DFT (r2SCAN) gives Ca2Ni7AlP3 (I-4m2) a shortest Ni–P distance of 2.18 Å, a shortest Ni–Al distance of 2.46 Å, a nearest-neighbour spacing d(Ni–Ni) of 2.46 Å and a shortest Ca–P distance of 2.88 Å.
DFT (r2SCAN) gives ZnPtMg2Sr (I4mm) an absorption cross section per unit volume of a small sphere in water from 400 to 700 nm of 28 μm²/μm³ and an absorption cross section per unit volume of a small sphere in water from 700 to 1350 nm of 4.3 μm²/μm³.
DFT (r2SCAN) predicts that AlNiHo (P-62m) has a stiffness matrix element C11 of 143 GPa, a stiffness matrix element C12 of 67.3 GPa, a stiffness matrix element C13 of 94.7 GPa, a stiffness matrix element C33 of 129 GPa and a stiffness matrix element C44 of 64.4 GPa.
hybrid DFT (HSE06) predicts that C22H30N4O6 (P-1) has a calculated energy band gap of 2.7 eV.